cubic TiN in Fm-3m, No. 225, Os diffusion via vacancies, on Ti's site, paired with a vacancy of Ti by PBEsol on r2SCAN geometries (remark: not checked against measurements) => solute–vacancy binding energy (positive = attractive) 0.34 eV
cubic OsAl in Pm-3m, No. 221, Zr diffusion via vacancies, on Al's site, paired with a vacancy of Al by r²SCAN (remark: not checked against measurements; in the lowest pair an atom of Os has filled the Al vacancy and left its own site empty) => solute–vacancy binding energy (positive = attractive) 0.24 eV
W2C in P-31m, Rh migration by the vacancy mechanism, on W's site, paired with a vacancy of W by r²SCAN (remark: not checked against measurements) => solute–vacancy binding energy (positive = attractive) 0.40 eV
cubic PtAl2 in Fm-3m, No. 225, Ca diffusion via vacancies, on Al's site, paired with a vacancy of Al by RPBE on r2SCAN geometries (remark: not checked against measurements) => solute–vacancy binding energy (positive = attractive) 0.76 eV
TiSi2 in Cmcm, K migration by the vacancy mechanism, on Si's site, paired with a vacancy of Si, axes a < c < b by PBEsol on r2SCAN geometries (remark: not checked against measurements) => solute–vacancy binding energy (positive = attractive) 1.67 eV
tetragonal Ti2N in P42/mnm, No. 136, Bi diffusion via vacancies, on Ti's site, paired with a vacancy of Ti by RPBE on r2SCAN geometries (remark: not checked against measurements; the host rearranges differently round the pair and the lone vacancy) => solute–vacancy binding energy (positive = attractive) 2.59 eV
cubic IrAl in Pm-3m, No. 221, Ta diffusion via vacancies, on Al's site, paired with a vacancy of Al by RPBE on r2SCAN geometries (remark: not checked against measurements; may not be converged with the cell's size) => solute–vacancy binding energy (positive = attractive) 0.27 eV
orthorhombic IrSi in Pnma, No. 62, Os diffusion via vacancies, on Ir's site, paired with a vacancy of Ir, axes b < a < c by r²SCAN (remark: not checked against measurements) => solute–vacancy binding energy (positive = attractive) 0.08 eV
cubic ZrN in Fm-3m, No. 225, Os diffusion via vacancies, on N's site, paired with a vacancy of N by PBEsol on r2SCAN geometries (remark: not checked against measurements) => solute–vacancy binding energy (positive = attractive) 0.03 eV
hexagonal Ta2AlC in P63/mmc, No. 194, Na diffusion via vacancies, on Al's site, paired with a vacancy of Al by RPBE on r2SCAN geometries (remark: not checked against measurements) => solute–vacancy binding energy (positive = attractive) -0.10 eV
orthorhombic Mo2C in Pbcn, No. 60, Ti diffusion via vacancies, on Mo's site, paired with a vacancy of Mo, axes a < c < b by r²SCAN (remark: not checked against measurements) => solute–vacancy binding energy (positive = attractive) 0.01 eV
hexagonal MoP in P-6m2, No. 187, Pd diffusion via vacancies, on P's site, paired with a vacancy of P by r²SCAN (remark: not checked against measurements) => solute–vacancy binding energy (positive = attractive) 0.06 eV